r2SCAN meta-GGA predicts that CoPtBe₂ intermetallic (space group Fm-3m, #225) has a ρ of 11.23 g cm⁻³, an energy relative to competing phases of -50 meV per atom, an atomisation energy per atom of 5.06 eV per atom and a total density of states (TDOS) at E_F of 0.22 per eV per atom.

r²SCAN+rVV10 gives ZrTe₂Se (space group P2₁/m, #11) an E_form of -0.97 eV per atom.

r2SCAN meta-GGA predicts that Sm₂SbN (space group P4/nmm, #129) has an E_form of -1.55 eV per atom.

r2SCAN meta-GGA predicts that WFeSn intermetallic (space group F-43m, #216) has an E_form of 0.33 eV per atom.